{"formula": "tetragonal YNbO₄ (yttrium niobate)", "sg": "P4̄m2", "xc": "PW91", "remark": "doubtful: it includes the strain energy of another functional's geometry", "energy of formation [eV per atom]": -3.0}
{"formula": "trigonal ScYBN₃", "sg": "P3m1", "xc": "PBE", "remark": "doubtful: the gap is so narrow that the bands may be crossed or inverted", "calculated band gap [eV]": 0.1}